NaSH [P2₁/m], mobile electrons
functional: r2SCAN+SOC
Seebeck coefficient at 600 K (doping 1e+18 per cm³): -489 μV/K
Seebeck coefficient at 600 K (doping 1e+19 per cm³): -297 μV/K
Seebeck coefficient at 600 K (doping 1e+20 per cm³): -148 μV/K
Seebeck coefficient at 600 K (doping 1e+21 per cm³): -53 μV/K

Ti₃SiC₂ MAX phase
functional: DFT-r2SCAN
electron phonon coupling lambda: 0.39
three lowest branches share of lambda: 32 %
superconducting temperature: 0.39 K
superconducting temperature anisotropic: 0.70 K
superconducting temperature by McMillan's formula: 0.47 K
superconducting temperature by Allen and Dynes formula: 0.48 K